First-principles data

* LuSeF in P-6m2, no. 187: HSE06 (remark: doubtful: it includes the strain energy of another functional's geometry) energy per atom referenced to the P4/nmm structure 7.18 meV atom⁻¹
* TaVGe in P-62m: HSE12s (remark: doubtful: it includes the strain energy of another functional's geometry) energy per atom referenced to the P4/nmm structure -106.1 meV atom⁻¹
* W-Al compound WAl in Fd-3m, no. 227: HSE06 (remark: doubtful: it includes the strain energy of another functional's geometry) energy per atom referenced to the P4/nmm structure 67.10 meV atom⁻¹
* IrB in Cmcm: WC (remark: doubtful: it includes the strain energy of another functional's geometry) energy per atom referenced to the P4/nmm structure -11.65 meV atom⁻¹
* zinc-blende indium bismuthide: PBEsol (remark: doubtful) energy per atom referenced to the P4/nmm structure 68.98 meV atom⁻¹
* LaSF (lanthanum fluoride sulfide) in R-3m, no. 166: PET-MAD-S 1.6 (machine-learned potential) energy per atom referenced to the P4/nmm structure 112.7 meV atom⁻¹